LaRu2Al2 in I4/mmm, on the lattice of LaRu2Ga2; WC; density of electronic states g(E) within roughly 0.2 eV on either side of the Fermi level 0.577 states/eV per atom
MAX-phase niobium gallium carbide, +1.6% biaxial strain in the (10-10) plane; CHGNet 0.3.0 (machine-learned potential); volume 14.9 Å³ per atom
CaAuZn2Si in I4mm; HSE12s (remark: without LO-TO splitting); top zone-centre optical mode 332 cm⁻¹
BeCd3SeTe3 in Cm; r²SCAN (remark: doubtful); orientationally averaged electronic relative permittivity ε_r,∞ 7.106; n_avg (long-wavelength limit, mean over directions) 2.666
CrGa2S4 in P-3m1, -0.75% biaxial strain in the (0001) plane; r²SCAN+rVV10; lowest q = 0 optical phonon frequency ν_opt (minus sign if imaginary) -210.8 cm⁻¹
ordered Mg0.5Zn0.5Se in P-4m2, +0.75% shear strain between [100] and [001]; GGA-PBEsol; lowest q = 0 optical phonon frequency ν_opt (minus sign if imaginary) 69.20 cm⁻¹; orientation-averaged phonon thermal conductivity at 300 K 12.37 W/m·K; lattice thermal conductivity perpendicular to the c axis at 300 K 13.16 W/m·K; lattice contribution to the c-axis thermal conductivity at 300 K 10.79 W/m·K; lattice thermal conductivity (κ_xx + κ_yy + κ_zz)/3 at 300 K with one isotope per element 12.97 W/m·K
Ba2LaTaO6 in P21/c; GGA-PBEsol (remark: without LO-TO splitting); top zone-centre optical mode 770 cm⁻¹
Ca3Ir2Au in P4/mmm; vdW-DF (remark: doubtful); density of electronic states g(E) within roughly 0.2 eV on either side of the Fermi level 0.290 states/eV per atom
ZnMoS4 in P2/c; r²SCAN; E_form -0.47 eV per atom
AsSeCl in C2/m, at 3 GPa; DFT-LDA; lowest q = 0 optical phonon frequency ν_opt (minus sign if imaginary) 75.76 cm⁻¹
In4Al2AsSb5 in P3m1, -1% biaxial strain in the (0001) plane; HISS; theoretical direct band gap 0.601 eV; strain-induced change in total energy 2.361 meV/atom; mean in-plane stress (negative in compression) -1.220 GPa
Ru3Si in P4/mmm; LDA (VWN); theoretical E_g 0.00 eV
CaEu5Zn4Ga2 in I4/mmm; GGA-PBEsol; bulk modulus 41 GPa
VMo3 in Fm-3m; GGA-PBEsol; volume 14.7 Å³ per atom
KNa2Au3P2 in R-3m, +3% shear strain between [1-100] and [0001]; HLE17; theoretical E_g 1.41 eV
MgPb3Sn2Te6 in C2/m; HSE; volume 32.4 Å³ per atom